2H-elemental silicon, -0.5% uniaxial strain parallel to [11̄00] by modified Tersoff (force field) => lowest ω_opt(Γ) (< 0 if imaginary) 194.3 cm-1
ordered In₀.₅Ga₀.₅Te, sheet by LDA (remark: doubtful) => m_h* (harmonic average over directions) 0.228 mₑ
orthorhombic KNiInF₆ (space group Imma, no. 74) by PBE+U => lattice parameter a 7.440 Å, cell length b 7.816 Å, c 10.74 Å
rhombohedral Sb₂Se₂Te (space group R3̄m, no. 166), biaxial ε_∥ = -1%, (0001) plane by LDA => lowest ω_opt(Γ) (< 0 if imaginary) 60.03 cm-1
tetragonal RbAgO (space group I4/mmm, no. 139) by r²SCAN (remark: doubtful) => m_h* (harmonic average over directions) 4.195 mₑ
tetragonal MgGa₂GeN₄ (space group I4̄, no. 82), biaxial ε_∥ = +0.75%, (001) plane by HSE06@PBE => calculated E_g^dir 3.213 eV
tetragonal TaTiNb₂Cu₄ (space group P4mm, no. 99), under 16 GPa by r²SCAN => density of states within about 0.2 eV of the Fermi energy 0.751 states/eV per atom
trigonal Ga₄TeSe₂S (space group P3m1, no. 156) by PET-OMat-S+D3(BJ) (machine-learned potential) => Voigt–Reuss–Hill shear modulus 17.59 GPa, isotropic Young's modulus in the Voigt–Reuss–Hill (VRH) scheme 44.25 GPa, elastic stiffness constant C11 85.59 GPa, elastic stiffness constant C12 22.88 GPa, elastic stiffness constant C13 10.13 GPa, elastic stiffness constant C33 40.02 GPa
tetragonal Sr₂GaTaO₆ (strontium gallium tantalate) (space group I4/m, no. 87), biaxial ε_∥ = +1%, (001) plane by PET-OMat-S+D3(BJ) (machine-learned potential) => ΔE vs. the undeformed cell 1.905 meV per atom, mean in-plane stress σ_∥ (positive = tensile) 2.411 GPa
trigonal Sn₆S₅Se (space group P3̄m1, no. 164), in the Pb₆S₅Se lattice by GGA-PBEsol => nearest-neighbor distance averaged over all atoms 2.960 Å, average of the 6 shortest interatomic distances from the Sn site 2.967 Å
tetragonal Ba₂ZrMnO₆ (space group P4/mmm, no. 123) by GGA-PBE (remark: doubtful) => density of states within about 0.2 eV of the Fermi energy 0.241 states/eV per atom, DOS spin polarization near E_F 73.64 %
rhombohedral Sc₂InGa₂N₅ (space group R3̄m, no. 166), in the Sc₂InAl₂N₅ lattice by GGA-PBEsol => electron effective mass 0.46 mₑ